DFT results

[WC] Cd2GeSiAs2P2 [C2] (remark: doubtful: it includes the strain energy of another functional's geometry): excess enthalpy over a mechanical mixture of I-4 Cd2GeSiP4 and I-4 Cd2GeSiAs4 = 6.271 meV per atom